LDA run on tetragonal GaAl₄As₅ in I-4m2 finished: enthalpy of formation = -0.43 eV atom⁻¹
PBEsol+DMFT run on Ti2AlN in P63/mmc, +3.38% shear strain between [0001] and [11-20] finished: maximum long-time d-shell magnetic moment in the paramagnetic phase = 0.070 μ_B, maximum equal-time d-shell moment = 1.552 μ_B, effective mass enhancement = 1.164